Calculated properties

RPBE on rescaled r2SCAN geometries run on CoSi2 [Fm-3m], free-standing 2.45 nm thick (111) film, 24 atomic layers, both faces Si-terminated and cut 0.77 Å above the next Co layer, 300 K, current along [10-1] (remark: not checked against measurements) finished: ballistic conductance per width = 23.9 G₀/nm, ballistic conductance per cross-sectional area = 0.746 ×10¹⁵ S/m², ratio to the bulk's ballistic conductance per area = 0.952, ratio to the bulk's conductivity (at the same constant relaxation time) = 0.764
scalar-relativistic PBE0 run on free pair of neutral yttrium and tungsten atoms, lowest electronic state found, classical scattering by the repulsive part of the potential, by centre-of-mass energy (remark: not checked against measurements) finished: momentum-transfer cross section (at 100 eV) = 4.89 Å², momentum-transfer cross section (at 300 eV) = 3.23 Å², momentum-transfer cross section (at 1000 eV) = 1.86 Å², momentum-transfer cross section (at 3000 eV) = 1.03 Å²